First-principles data

diamond cubic elemental silicon (Fd3̄m, No. 227), Ge–vacancy pair (Ge_Si–V_Si), charge +1, spin 1/2, about Cs symmetry, nucleus: Si with 4 Si at 2.36 Å, 5.92 Å from the atom with the most spin by PBEsol on HSE06 geometries (remark: sensitive to the k-mesh; the isotropic part lacks core polarization) => isotropic ²⁹Si hyperfine parameter A_iso -13.3 MHz, ²⁹Si anisotropic hyperfine parameter b (with A∥ = a + 2b) -2.12 MHz
β-trisilicon tetranitride, Si self-interstitial, charge -3, spin 1/2, about C3h symmetry, nucleus: Si with 4 N at 1.81 to 1.94 Å and 1 Si at 2.34 Å, 2.34 Å from the atom with the most spin, mean of 3 alike by r²SCAN on HSE06 geometries (remark: the isotropic part lacks core polarization) => isotropic ²⁹Si hyperfine parameter A_iso 29.2 MHz, ²⁹Si anisotropic hyperfine parameter b (with A∥ = a + 2b) 1.70 MHz
4H-carborundum (P6₃mc, No. 186), P-C pair (P_Si–Cᵢ), 4H polytype, charge +1, spin 1, on the hexagonal site of Si, about Cs symmetry, nucleus: Si with 4 C at 1.79 to 1.88 Å, 1.79 Å from the atom with the most spin, mean of 2 alike by HSE06 (remark: the isotropic part lacks core polarization) => isotropic ²⁹Si hyperfine parameter A_iso -31.5 MHz, ²⁹Si anisotropic hyperfine parameter b (with A∥ = a + 2b) -4.36 MHz
α-quartz silicon(IV) oxide (P3₂21, No. 154), C-P pair (C_O–P_Si), charge +1, spin 1, about C1 symmetry, nucleus: Si with 3 O at 1.60 to 1.61 Å and 1 C at 1.82 Å, 1.82 Å from the atom with the most spin by DD-PBE0 on HSE06 geometries (remark: the isotropic part lacks core polarization) => isotropic ²⁹Si hyperfine parameter A_iso 33.4 MHz, ²⁹Si anisotropic hyperfine parameter b (with A∥ = a + 2b) 1.47 MHz